Calculated properties

At the r2SCAN level, rhombohedral Y-Mn-Fe compound Y$_2$MnFe$_3$ in R$\bar{3}$m, rhombohedral shows a maximum magnetic moment on an individual atom of 3.36 Bohr magnetons, a saturation magnetization of 0.00 T, a magnitude of the spin polarization at the Fermi level of 0.0 % and a lowest energy among non-FM spin configurations, referenced to FM of -27 meV per magnetic atom.
At the r2SCAN+rVV10 level, trigonal MnCu$_3$Ge$_2$ (manganese copper germanide) in P$\bar{3}$m1, trigonal shows a maximum magnetic moment on an individual atom of 3.67 Bohr magnetons, a saturation magnetization of 0.00 T, a magnitude of the spin polarization at the Fermi level of 0.0 % and a lowest energy among non-FM spin configurations, referenced to FM of -44.4 meV per magnetic atom.